Computed values

Task: estimate the DFT-HSE06 result for N on As's site next to a vacancy of Ga in zinc-blende GaAs (space group F-43m) (charge -2, spin 1/2, about C1 symmetry, nucleus: As with 3 Ga at 2.44 to 2.47 Å, with the most spin) (remark: the isotropic part lacks core polarization; in a test radical the isotropic part was over 25% off the all-electron value).
Answer: ⁷⁵As isotropic hyperfine coupling constant a_iso 440 MHz and ⁷⁵As dipolar hyperfine coupling A_dip (A∥ = A_iso + 2A_dip) 108 MHz